With ωB97X-D3(BJ), we obtain for gaseous Au(PF3)⁺ (singlet, cation of: (trifluorophosphine)gold) a Au-P distance of 2.220 Å. With ωB97X-D3(BJ), we obtain for gaseous Au(PF3)⁻ (singlet, anion of: (trifluorophosphine)gold) a Au-P distance of 2.569 Å.